DFT results

Pt3Al [I4/mcm] was studied in DFT-LDA, where its mean density of states in a window of roughly ±0.2 eV centred on EF equals 0.491 states/eV per atom.
NiCu3Al4 [Pmmm, No. 47] (+1.2% uniaxial strain along [100]) was studied in PW91 (remark: doubtful: the k-mesh, or the interpolation on it, may be too coarse), where its mean density of states in a window of roughly ±0.2 eV centred on EF equals 0.223 states/eV per atom.
Within PBE+D3(BJ), titanium(IV) sulfide [P-3m1, No. 164] (+1.5% uniaxial strain along [11-20]) (remark: doubtful) is found to have a mean density of states in a window of roughly ±0.2 eV centred on EF of 0.170 states/eV per atom.
Within PW91, CdPbTeSe [P-6m2, No. 187] is found to have a mean density of states in a window of roughly ±0.2 eV centred on EF of 0.056 states/eV per atom.
Within rev-vdW-DF2, PbMnTiO4 [I4mm, No. 107] (remark: doubtful) is found to have a mean density of states in a window of roughly ±0.2 eV centred on EF of 0.207 states/eV per atom and a spin polarization near the Fermi level of -92.07 %.
TiWN2 [P-6m2] was studied in GGA-PBEsol, where its mean density of states in a window of roughly ±0.2 eV centred on EF equals 0.468 states/eV per atom and its Fermi velocity averaged over the Fermi surface equals 2.469 10⁵ m/s.
Nb3Al5 [Pmmm] (+0.75% biaxial strain in the (001) plane) was studied in GGA-PBEsol, where its mean density of states in a window of roughly ±0.2 eV centred on EF equals 0.530 states/eV per atom and its average in-plane stress (tensile positive) equals 1.546 GPa.
Within GGA-PBE, PbSi3Ge4 [P3m1, No. 156] is found to have a mean density of states in a window of roughly ±0.2 eV centred on EF of 0.150 states/eV per atom.
Within GGA-PBE, BaNb3O6 [R3m, No. 160] (+0.5% uniaxial strain along [0001]) is found to have a mean density of states in a window of roughly ±0.2 eV centred on EF of 0.340 states/eV per atom.
WC-type NbN [P-6m2] (+1% biaxial strain in the (0001) plane) was studied in optB88-vdW, where its mean density of states in a window of roughly ±0.2 eV centred on EF equals 0.126 states/eV per atom, its strain energy Es equals 5.015 meV per atom and its average in-plane stress (tensile positive) equals 7.103 GPa.
Within GFN1-xTB (tight binding), NbWMoS6 [Cm, No. 8] (-1% biaxial strain in the (100) plane) is found to have a mean density of states in a window of roughly ±0.2 eV centred on EF of 0.652 states/eV per atom.
WGeSi [Cmcm, No. 63] (+2% biaxial strain in the (010) plane) was studied in RPBE (remark: doubtful), where its mean density of states in a window of roughly ±0.2 eV centred on EF equals 0.156 states/eV per atom.
α-titanium (+0.75% uniaxial strain along [0001]) was studied in GGA-PBE, where its mean density of states in a window of roughly ±0.2 eV centred on EF equals 1.113 states/eV per atom, its Fermi velocity averaged over the Fermi surface equals 2.668 10⁵ m/s, its strain energy Es equals 0.417 meV per atom and its tension-positive uniaxial stress equals 1.100 GPa.
Within GGA-PBE, WMoGe2Si2 [Cmmm, No. 65] is found to have a mean density of states in a window of roughly ±0.2 eV centred on EF of 0.163 states/eV per atom.
1T-palladium ditelluride (at 3 GPa) was studied in GGA-PBE, where its mean density of states in a window of roughly ±0.2 eV centred on EF equals 0.483 states/eV per atom and its Fermi velocity averaged over the Fermi surface equals 6.770 10⁵ m/s.
Mg4As2Se [P4/mmm] was studied in WC, where its mean density of states in a window of roughly ±0.2 eV centred on EF equals 0.412 states/eV per atom.